According to derived from the RPA on formation and cohesion (on PBEsol's orbitals), Li7Sn2 (space group P-3m1) has a formation energy per lithium atom in the random phase approximation of -0.53 eV. At the derived from the RPA on formation and cohesion (on PBEsol's orbitals) level, trigonal lithium nickel copper germanide Li₃NiCu₅Ge₃ (space group P3m1) shows a formation energy per lithium atom in the random phase approximation of -0.85 eV. According to derived from the RPA on formation and cohesion (on PBEsol's orbitals), tetragonal lithium palladium germanide Li₂PdGe₂ (space group I4₁/amd) has a formation energy per lithium atom in the random phase approximation of -1.03 eV. At the derived from the RPA on formation and cohesion (on PBEsol's orbitals) level, tetragonal Li-Pd compound Li₄Pd (space group I4/m) shows a formation energy per lithium atom in the random phase approximation of -0.27 eV. At the derived from the RPA on formation and cohesion (on PBEsol's orbitals) level, orthorhombic lithium copper germanide LiCuGe (space group Cmcm) shows a formation energy per lithium atom in the random phase approximation of -0.66 eV. At the derived from the RPA on formation and cohesion (on PBEsol's orbitals) level, cubic Li-Ni-In compound LiNiIn₂ (space group Fm3̄m) shows a formation energy per lithium atom in the random phase approximation of -1.11 eV. According to derived from the RPA on formation and cohesion (on PBEsol's orbitals), cubic Li-Rh-Bi compound LiRh₂Bi (space group Fm3̄m) has a formation energy per lithium atom in the random phase approximation of -1.23 eV. At the derived from the RPA on formation and cohesion (on PBEsol's orbitals) level, Li8SnSi (space group P4/m) shows a formation energy per lithium atom in the random phase approximation of -0.38 eV. According to derived from the RPA on formation and cohesion (on PBEsol's orbitals), LiCu3Si (space group Cmcm) has a formation energy per lithium atom in the random phase approximation of -0.73 eV. According to derived from the RPA on formation and cohesion (on PBEsol's orbitals), monoclinic lithium tin silicide Li₉Sn₂Si (space group Pm) has a formation energy per lithium atom in the random phase approximation of -0.49 eV. At the derived from the RPA on formation and cohesion (on PBEsol's orbitals) level, rhombohedral lithium nickel gallium germanide Li₄Ni₃GaGe₂ (space group R3m) shows a formation energy per lithium atom in the random phase approximation of -0.90 eV. At the derived from the RPA on formation and cohesion (on PBEsol's orbitals) level, Li2CdSn (space group Fm-3m) shows a formation energy per lithium atom in the random phase approximation of -0.66 eV. According to derived from the RPA on formation and cohesion (on PBEsol's orbitals), cubic lithium cobalt germanide LiCo₂Ge (space group Fm3̄m) has a formation energy per lithium atom in the random phase approximation of -0.77 eV. According to derived from the RPA on formation and cohesion (on PBEsol's orbitals), monoclinic Li-Ga compound Li₅Ga₂ (space group C2/m) has a formation energy per lithium atom in the random phase approximation of -0.36 eV.